First-principles data

Calculations on a Ge dangling bond (backed by three Si) near the interface of SiO2 on relaxed Si0.75Ge0.25(001) (0.5 Å into the Si0.75Ge0.25 from interface 2, total charge 0, reaction: Ge• + H2O → Ge-OH + H) with r²SCAN (remark: one path at one site in one model; the released atom ends up bonded, not free; the reactants have a lower arrangement; not checked against measurements) yield a ΔE‡ (forward) of 0.94 eV and a reaction energy (negative = exothermic) of 0.26 eV.

Calculations on DB_N (back bonds to two Si) near the Si(110)/SiO2 interface (nitrided SiO2) (0.3 Å into the amorphous SiO2 from interface 2, total charge 0, reaction: N-H + H′2 → N-H′ + HH′) with RPBE (remark: one path at one site in one model; the same calculation in HSE06 missed its lab check) yield a ΔE‡ (forward) of 3.21 eV, a reverse energy barrier of 3.21 eV and a reaction energy (negative = exothermic) of 0.00 eV.

Calculations on a near-interface As dangling bond in Al2O3/In0.5Ga0.5As(110) with two As-Ga back bonds and one As-In back bond (1.0 Å into the In0.5Ga0.5As from interface 1, the upper (110) face of In0.5Ga0.5As against Al2O3, total charge 0, reaction: among the atoms of As• + HCl, a step that breaks As-Ga, Al-O, Al-O, Al-O, Al-Cl and O-H and forms As-Cl, Ga-O, Al-O, Al-H, O-Al, Al-O and Al-H) with r2SCAN+rVV10 (remark: one path at one site in one model; a more direct path may be much lower; may include a change elsewhere in the stack; the reactants have a lower arrangement; not checked against measurements) yield a ΔE‡ (forward) of 2.10 eV.